crystal & symmetry & measured & theory & result \\
\hline
monoclinic K1 Rb1 Se5 & Cm & - & r²SCAN+rVV10 & hole mass (along b) 0.29 m_e; hole mass (at 12° from c) 0.50 m_e; hole mass (at 12° from the normal to the bc plane) 1.6 m_e \\
trigonal ordered Ba$_{0.25}$Ca$_{0.75}$Pd$_2$ & P3m1 & - & r²SCAN & states at the Fermi level 0.26 per eV per atom \\
orthorhombic Al2 Ca1 Zn1 & Cmcm & - & r²SCAN & colour CIELAB (L*) 82; colour CIELAB (a*) 1; colour CIELAB (b*) -1; colour CIELAB (C*) 2 \\
tetragonal Ba5 I4 Sn1 & I4/m & - & HSE06 & calculated band gap with spin-orbit coupling 0.00 eV \\
tetragonal In2 Sc5 Si1 & I4/mcm & - & r²SCAN & net moment 0.08 μB per atom \\
cubic Fe1 Ge1 Mn1 Ti1 & F$\bar{4}$3m & - & r²SCAN & net moment 1.18 μB per atom \\
tetragonal Cu1 Li2 O4 Sc1 & I$\bar{4}$m2 & - & r²SCAN shifted to the HSE06 gap & refractive index at 589 nm (across c) 6.71; refractive index at 589 nm (along c) 2.50 \\
tetragonal As2 Fe1 U1 & P4/nmm & - & r²SCAN & states at the Fermi level per eV per atom of its element (U 6d) 0.11; states at the Fermi level per eV per atom of its element (U 5f) 0.37; states at the Fermi level per eV per atom of its element (Fe 3d) 0.24; states at the Fermi level per eV per atom of its element (As 4s) 0.005; states at the Fermi level per eV per atom of its element (As 4p) 0.077 \\
AgSnP2Se6 & C2 & - & r²SCAN+rVV10 & energy of formation -0.21 eV per atom \\
Na2Ti2Si2O9 & Pbcn & refractive index = 2.01 (ramsayite, at 589 nm, anisotropic crystal) & r²SCAN shifted to the HSE06 gap & refractive index at long wavelengths 1.87; electronic permittivity 3.50; refractive index at 589 nm 1.91; birefringence at long wavelengths 0.066; birefringence at 589 nm 0.073; Abbe number 30 \\
monoclinic K2 S4 Sc1 U1 & P2/m & - & r²SCAN & volume 25.1 Å³ per atom \\
Mn3O4 & C2/m & Mn3O4 (hausmannite, I41/amd): ordered moment = 3.17 μB (for Mn, 29 K, octahedral B' site) & HSE06 & sizes of the largest moments within atomic spheres (Mn) 4.03 μB; sizes of the largest moments within atomic spheres (O) 0.13 μB \\
LaIn3Bi2 & C2/c & - & r²SCAN+rVV10 & field gradient Vzz (La) -4.68 ×10²¹ V/m²; field gradient's asymmetry (La) 0.55; quadrupole coupling size (La) 23.3 MHz; highest NQR line (La) 4.83 MHz; field gradient Vzz (Bi) -23.4 ×10²¹ V/m²; field gradient's asymmetry (Bi) 0.35 \\
RbZn2MnCl8 & P-1 & - & r²SCAN+U+rVV10 & hole mass (at 21° from the normal to the bc plane) 2.4 m_e; hole mass (at 19° from b) 3.2 m_e; hole mass (at 14° from [1−11]) 5.5 m_e \\
orthorhombic Ir5 Mn1 Nb2 & Amm2 & - & r²SCAN & net moment 0.00 μB per atom \\
tetragonal Cl7 Hg2 Tl3 & I4/mmm & - & r²SCAN + spin-orbit coupling & valence spin splitting 0.00 meV; valence spin splitting coefficient α 0.00 eV Å; conduction spin splitting 0.00 meV; conduction spin splitting coefficient α 0.00 eV Å \\